Simulation summary

Crystal & Space group & Case & Theory & Remark & Result & lab value \\
\hline
CuZn$_{2}$P$_{2}$O$_{8}$(001) & P-1, no. 2 & t$_{film}$ = 12.3 Å & vdW-DF-C09 & doubtful: it includes the strain energy of another functional's geometry & surface energy 0.6 J/m2 & - \\
KNaPH(11-20) & P3m1, no. 156 & t$_{film}$ = 7.4 Å & r2SCAN+D3(BJ)-ATM & - & IP 2.8 eV & - \\
wurtzite silicon carbide & - & hydrogen on the silicon site, 1 out of 24 & HSE06 & doubtful & calculated maximum bandgap in the neighbourhood of the Fermi energy 1.492 eV & undoped SiC (2H, P63mc): band gap 3.3 eV \\
BeZn$_{3}$Se$_{4}$(100) & I-42m, no. 121 & t$_{film}$ = 13.8 Å & HSE06 & - & surface energy 1.1 J/m2 & - \\
Sr$_{3}$PbTe$_{4}$ & Pmmm, no. 47 & neutral tellurium self-interstitial, vs. pure elements, 32 atoms/cell & r2SCAN & - & defect formation energy 2.2 eV & - \\
Ta$_{2}$Pd$_{3}$(110) & I4/mmm, no. 139 & t$_{film}$ = 7.9 Å & HSE06 & doubtful: it includes the strain energy of another functional's geometry & surface energy 2.2 J/m2 & - \\
SrCaZnPAs & Cmc2$_{1}$, no. 36 & neutral zinc antisite on the phosphorus site, supercell size: 30 atoms & AM05 & doubtful: a missing or small moment may come from starting with too little spin, or none & calculated maximum bandgap in the neighbourhood of the Fermi energy 0.439 eV; calculated energy gap between occupied and unoccupied states 0.000 eV & - \\
ScZn$_{2}$ & P6$_{3}$/mmc, no. 194 & - & r2SCAN-L & - & density of states within about 0.4 eV of the Fermi energy 0.820 states/eV per atom & - \\
LaY$_{3}$Lu$_{4}$O$_{12}$ & Pm, no. 6 & - & HSE06 & - & onset energy of strong light absorption (abs. coeff. 10/μm) 6.677 eV; optical reflectivity at a wavelength of 589 nm 11.82 %; 589 nm refractive index 2.048; optical constant k at λ = 589 nm 0.000; 193 nm refractive index 2.660; optical constant k at λ = 193 nm 0.002 & - \\
Ru$_{2}$CuAl$_{3}$ & - & thin (010)-oriented layer, film thickness ~12 Å, {110}-oriented with respect to the parent cubic axes, W in place of the outermost Ru & PBEsol & - & density of states within about 0.2 eV of the Fermi energy 0.449 states/eV per atom & - \\
Zr2Nb & P4/nmm & neutral Zr-on-Nb antisite, 24-atom cell & HSE06 & - & density of states within about 0.4 eV of the Fermi energy 1.164 states/eV per atom & - \\
ZrCl$_{2}$I$_{2}$ & P2/c, no. 13 & neutral copper interstitial, supercell size: 30 atoms & r2SCAN+D3(BJ)-ATM & - & largest local spin magnetic moment μ$_{spin}$ 0.242 μ_B & - \\
VCrRuGa(110) & F-43m, no. 216 & t$_{film}$ = 4.2 Å & SCAN+rVV10 & doubtful & magnetic moment 0.5 μB/atom & - \\
HgSnBi$_{2}$ & R-3m, no. 166 & - & rev-vdW-DF2 & - & elastic Debye temperature θ$_{D}$ 124.1 K & - \\
Pd$_{3}$Bi & Pmma, no. 51 & - & vdW-DF3-opt2 & - & density of states within about 0.4 eV of the Fermi energy 0.539 states/eV per atom & - \\
UCuAs$_{2}$ & P4/nmm, no. 129 & silver on the copper site, 1 out of 8 & BEEF-vdW & - & density of states within about 0.4 eV of the Fermi energy 1.190 states/eV per atom; spin polarization near the Fermi level 80.52 %; total magnetization of the cell 18.98 μ_B; largest local spin magnetic moment μ$_{spin}$ 2.277 μ_B & - \\
AlBN2 & P-4m2 & neutral N vacancy (next to 4 B), 32-atom cell & r2SCAN & doubtful: the moment doesn't fit the electron count, so bands are partly filled on this k-mesh & calculated maximum bandgap in the neighbourhood of the Fermi energy 0.909 eV; calculated energy gap between occupied and unoccupied states 0.000 eV & - \\
RbCrSe$_{2}$(11-20) & R3m, no. 160 & t$_{film}$ = 3.8 Å & r2SCAN+SOC & - & largest local spin magnetic moment μ$_{spin}$ 3.237 μ_B; magnitude of the largest atomic orbital magnetic moment 0.005 μ_B & - \\
Hf3Se4Te2 & C2/m & sheet, 2 layers & rVV10 & - & IP 5.1 eV & - \\
Rh$_{5}$Pt$_{3}$(110) & P4/mmm, no. 123 & t$_{film}$ = 3.8 Å & optB88-vdW & - & calculated bandgap 0.0 eV & - \\
Ru$_{5}$Rh(100) & C2/m, no. 12 & t$_{film}$ = 14.1 Å & HSE06 & - & calculated bandgap 0.0 eV & - \\
LaRuSi2 & P21/m & (010) surface, 10.2 Å film & rev-vdW-DF2 & - & density of states within about 0.2 eV of the Fermi energy 0.500 states/eV per atom & - \\
NbMo8 & I4/mmm & neutral Nb-on-Mo antisite (next to 8 Mo), 27-atom cell, Nb-rich & PBEsol & - & defect formation energy -0.4 eV & - \\
cubic dizirconium carbide(001) & Fd-3m, no. 227 & t$_{film}$ = 4.7 Å & LDA & - & IP 3.3 eV & - \\